Simulation summary

According to r2SCAN+rVV10, the band of the O-H stretch of hydrogen-bonded OH bonded to Si (the higher in wavenumber of 2 such; one mode per cell) at the reacting site before the step O-H* + SiMe3(NC4H8) → O-SiMe2(NC4H8)* + CH4 on amorphous SiO₂ with 4.1 OH/nm² (cell covering 1.5 square nanometres) (remark: such values missed their lab check in r2SCAN+rVV10; one small patch, and a learned potential made the glass; rough for a hydrogen-bonded group) has an anharmonic wavenumber (Morse estimate) of 3393 cm-1.